DFT results

Calculations on the reaction MeSO3H → CH3O3S* + H* (by C-H scission; MeSO3H = methanesulfonic acid) on bare W(110) surface (supercell area of 1.13 nm²) with RPBE//r²SCAN+rVV10 (remark: r2SCAN+rVV10 missed its lab check on barriers; a lower path may exist; a lower, reacted state exists) yield an Ea from the adsorbed state of 0.84 eV.

With rev-vdW-DF2, we obtain for the reaction Si2H6* + Br* → SiH3SiH2* + HBr* on Si/Ti-terminated C54-TiSi2(131) (axes a < b < c) (remark: not checked against measurements; an adsorbate has partly split) a reaction energy relative to isolated adsorbed species, without coadsorbate interactions of 1.47 eV.

With HSE06, we obtain for an interstitial of Te within the atomic layer of free-standing single-layer GaTe (remark: the same atoms are lower as another defect; not checked against measurements) a neutral defect formation energy relative to bulk Te of 1.32 eV, a neutral defect formation energy (Ga-rich) of 2.25 eV and a neutral defect formation energy (Te-rich) of 1.32 eV.

Calculations on Cu(dmap)2 adsorbed on Al-terminated θ-CuAl2(001) precovered with 5.5 CH3 per nm² (1.83 nm² cell, dmap: 1-dimethylamino-2-propoxide) with optB88-vdW//rev-vdW-DF2 (remark: the same calculation in rev-vdW-DF2 missed its lab check on clean surfaces; the surface itself rearranges; the layer rearranges into a higher form than its reference, and a lower one may exist) yield an adsorbate binding energy (negative = attractive) of -3.96 eV.

Calculations on an O atom (bonded to 2 In and 2 Zn; to 3 In and 1 Zn without the defect; 2.13 Å from the defect) at an O vacancy (charge +2; the missing O was bonded to 2 In and 2 Zn; nearest metals Zn at 2.1 Å, In at 2.3 Å, In at 2.5 Å, Zn at 3.0 Å and Zn at 3.1 Å) in a-InZnO (In:Zn = 1:1) with HSE06 on r²SCAN geometries (remark: such values missed their lab check; a learned potential made the glass) yield an electric quadrupole coupling constant C_Q of the O-17 nucleus of -2.52 MHz.

Calculations on Br substituting for one Al atom at a depth of 5.5 Å in Al-terminated γ-TiAl(110) ((hkl) based on the 4-atom cell) with r²SCAN+rVV10 on rescaled rev-vdW-DF2 geometries (remark: the same calculation in rev-vdW-DF2 missed its lab check on pure metals; the slab may have a lower magnetic state) yield an E_sub (Br from HBr(g) − ½H2(g), Al to Al(s)) of 2.80 eV.

Calculations on the elementary step CH2NC* → CHNC* + H* at the Co/Si-terminated (100) surface of CoSi with rev-vdW-DF2 (remark: this method missed its lab check) yield a forward barrier Ea,fwd, referenced to the adsorbed reactant of 0.45 eV.

Calculations on the band of the antisymmetric C-H stretch of CH3 bonded to C (the lower in wavenumber of 2 such; 2 modes per cell) at the reacting site after the step O-H* + Hf(MeCp)2Me(OMe) → O-Hf(MeCp)2(OMe)* + CH4 on Q³ α-cristobalite SiO2(101) surface (4.9 SiOH nm⁻²) (simulation cell of 1.6 nm²) with r²SCAN+rVV10 (remark: not checked against measurements; the product may have lower forms) yield an integrated IR absorption intensity per cell, polarised along the surface normal of 0.3 km/mol.

With r2SCAN, we obtain for the (311) surface of TiN (space group Fm-3m) (15.3 Å slab, relaxed in the 1×1 cell, cut between atomic planes 0.64 Å apart, with N outermost on one side and Ti on the other) (remark: r2SCAN probably overstates the clean faces' magnetism) a work function φ (on the side cut with N outermost) of 4.37 eV and a work function φ (on the side cut with Ti outermost) of 3.53 eV.

With harmonic transition-state theory on r²SCAN+rVV10//rev-vdW-DF2, we obtain for CH3C(ads) → CH3(ads) + C(ads) on Ru(0001) (remark: the same calculation in rev-vdW-DF2 missed its lab check on barriers; a stray imaginary mode, so a lower structure may lie near) a log10 of the forward rate coefficient in s⁻¹ at 200 °C of -1.8, a log10 of the forward rate coefficient in s⁻¹ at 300 °C of 0.8, a log10 of the forward rate coefficient in s⁻¹ at 400 °C of 2.6 and a log₁₀(k_−1/s⁻¹), reverse step, per site with θ = 1 for each reacting adsorbate, T = 300 °C of 1.8.

With r²SCAN-D4/SMD//B3LYP-D4, we obtain for the aqueous cleavage of the Ge-Si bond of Ge(SiH3)2(OH)-SiH3 (a cluster model of SiGe) by HF2⁻ (3 further explicit waters, etchant at 1 mol/L, direct path with no adduct) (remark: this method missed its lab check) a ΔGRC relative to isolated reactants (T = 25 °C) of 15.0 kJ mol⁻¹ and a G_rel of the product complex (25 °C, reference: infinitely separated reactants) of 0.1 kJ mol⁻¹.

With r²SCAN+rVV10, we obtain for a loss peak (mostly the O-H stretch of OH bonded to two Al; the higher in wavenumber of 2 such) in the infrared difference spectrum (after less before, reacting groups only, field normal to the surface, 20 cm-1 line width) of the step O-H* + HfI4 → O-HfI3* + HI on hydroxylated alpha-Al2O3 (0001) carrying 15.3 × 10¹⁴ bridging OH/cm² (simulation cell of 1.4 nm²) (remark: not checked against measurements; the product may have lower forms) a decrease in IR intensity per cell (single-line equivalent, matched by peak height) of 37 km/mol.

Calculations on a shorted capacitor of polar (Pca21) Hf0.5Zr0.5O2 (111) between Ru(0001) electrodes (6 cation planes thick, ordered alloy, hcp Ru strained to fit the film, abrupt single-domain model, polarization counted from cubic fluorite, with 1/4 O removed for each outermost cation at its top interface, polarized toward the top interface) with LDA on r²SCAN+rVV10 geometries (remark: the same calculation in HSE06 missed its lab check) yield an n-type SBH (polarization away from the interface) of 1.48 eV, an n-type SBH (polarization into the interface) of 1.54 eV, a p-type SBH (polarization away from the interface) of 2.48 eV and a hole barrier height for polarization directed toward the interface of 2.42 eV.

With HSE06, we obtain for interstitial C in monoclinic As2Se3 (space group P21/c) (remark: a lower state may be missing; this method missed its lab check) a charge-state transition level (0/2+) referenced to the VBM of 0.44 eV and a charge-state transition level (0/2+) under the CBM of 1.62 eV.

Calculations on an O atom (of a hydroxyl; neighbours Ga at 2.05 Å (which has 4 O), Zn at 2.07 Å (4 O), In at 2.28 Å (5 O); H at 0.970 Å; 0.97 Å from the defect) at interstitial H (charge -1; as a hydroxyl; nearest metals Ga at 2.3 Å, Zn at 2.3 Å, In at 2.6 Å, Ga at 2.8 Å and Ga at 3.0 Å) in amorphous In-Ga-Zn oxide (In:Ga:Zn = 1:2:1) with r2SCAN (remark: not checked against measurements; a learned potential made the glass; it may ionize in a larger cell; metals trap two of the electrons, and in HSE06 such forms are almost never as stable as charge +1; without the cell's charged background, about 0.2 eV higher per unit of positive charge; with the core hole its sign may differ) yield an initial-state O 1s core-level binding energy shift relative to the O average in the defect-free film of 1.28 eV and a defect-induced initial-state shift in the O 1s binding energy of the same atom of 1.40 eV.

With r²SCAN with spin–orbit coupling + Boltzmann transport with a constant mean free path, we obtain for intermetallic Nb5Ga4 (space group P63/mcm) (r2SCAN-optimized geometry) (remark: the same calculation in r2SCAN missed its lab check; the mean Hall coefficient's sign depends on the scattering that is assumed) an ordinary Hall coefficient R0 at 295 K in a weak field parallel to a (negative for electron-like carriers) of 5.96 ×10⁻¹⁰ m³/C, a 295 K low-field ordinary Hall coefficient (B along c, electrons negative, holes positive) of -6.33 ×10⁻¹⁰ m³/C and an ordinary RH at 295 K (low-field limit, directional average, negative if electron-like) of 1.87 ×10⁻¹⁰ m³/C.